Crystal; Symmetry; System; Theory; Result
tetragonal CdAg2GeTe4; I-4, No. 82; -; DFT (r2SCAN); magnetization M 0.00 μB per atom
cubic distrontium germanide (Sr2Ge); Fm-3m, No. 225; (111) surface plane; DFT (r2SCAN); ionization potential 2.45 eV
tetragonal HgK2GeTe4; I-42m, No. 121; -; hybrid DFT (HSE06); volume per atom 34.5 Å^3/atom
monoclinic Al2BeSiN4; Pc, No. 7; temperature: 300; Boltzmann equation in r2SCAN; "average lattice thermal conductivity at room temperature (r2SCAN) 116.3 W m-1 K-1; smallest eigenvalue of the κ_L tensor at room temperature (r2SCAN-BTE) 103.69 W m-1 K-1; κ_L,max/κ_L,min at room temperature (r2SCAN, BTE) 1.21; mean ratio of phonon line width to phonon frequency at room temperature (DFT-BTE, r2SCAN) 0.22 %; off-diagonal fraction κ_OD/κ_L at room temperature (BTE, r2SCAN) 0.18 %"